Computed values

PBEsol gives Ge: the Ge(001) surface with 3 O and 1 P added, structure 5fb7a3 an energy relative to the starting structure of -4.07 eV.